compound & symmetry & case & theory & remark & result & experimental value \\
\hline
CuPt-ordered AsGa₂Sb & R3m & +3% (0001) biaxial strain, out-of-plane dimension fixed & LDA & - & average DOS within approximately ±0.2 eV of the Fermi level 0.045 states/eV per atom; E(ε) − E(0) 20.27 meV atom⁻¹; mean in-plane stress (negative in compression) 3.989 GPa & - \\
Cd₂InLiSeTe₃ & Cm & - & LAK & doubtful: it includes the strain energy of another functional's geometry & energy of mixing ΔE_mix (reference states: LiCd₂InTe₄ and LiCd₂InSe₄, both in space group I4̄2m) 7.746 meV atom⁻¹ & - \\
AlN₄Sc₃ & R3̄m & biaxial ε_∥ = -1%, (0001) plane & AM05 & doubtful: the gap is so narrow that the bands may be crossed or inverted & computed band-gap energy 0.11 eV & - \\
Ca₂S₅SeSn₄ & Cmmm & - & HISS & - & average volume per atom 24.6 Å³ per atom & - \\
AlAs₂Ga₂N & I4̄m2 & at p = 2.5 GPa & SOGGA11 & - & softest optical mode frequency at q = 0 (negative if unstable) 44.49 cm-1 & - \\
Pb₄SeTe₃ & P4/mmm & - & N12-SX & - & computed band-gap energy 0.86 eV & - \\
F₂HLi & P6₃/mmc & - & LDA & - & average electronic part of the relative permittivity 1.952; direction-averaged n(0) 1.397; optical birefringence (extraordinary minus ordinary) 0.091 & F2HLi (R-3m): refractive index = 1.408 (at 589 nm, greatest principal value) \\
Al₄GaN₅ & R3m & at p = 2 GPa & HSE06 & - & computed smallest direct gap 4.627 eV & - \\